Computed values

Compound & Symmetry & Theory & Result \\
\hline
B$_{4}$Mo$_{2}$Nb & Immm & r2SCAN meta-GGA & 11 component of the elastic stiffness tensor in Voigt notation 605 GPa; 12 component of the elastic stiffness tensor in Voigt notation 183 GPa; 13 component of the elastic stiffness tensor in Voigt notation 176 GPa; 22 component of the elastic stiffness tensor in Voigt notation 522 GPa; 23 component of the elastic stiffness tensor in Voigt notation 218 GPa; 33 component of the elastic stiffness tensor in Voigt notation 555 GPa \\
AlCu$_{2}$O$_{7}$Sr$_{2}$Y & Ima2 & r2SCAN meta-GGA & 44 component of the elastic stiffness tensor in Voigt notation 72.9 GPa; 55 component of the elastic stiffness tensor in Voigt notation 51.3 GPa; 66 component of the elastic stiffness tensor in Voigt notation 54.4 GPa \\